Computed values

According to PET-OMAD-S (machine-learned potential), In<sub>3</sub>AlAs<sub>4</sub> (P-4m2) has a bulk modulus of 55 GPa.
At the r2SCAN level, HfZr<sub>2</sub>TiN<sub>4</sub> (I-4m2) shows a bulk modulus of 271 GPa.